the Cu-Ga-Al compound Cu2GaAl3 in P-4m2, tetragonal was studied in HSE, where its lowest Γ-point phonon frequency excluding acoustic modes (imaginary reported as negative) equals 130.7 cm^-1.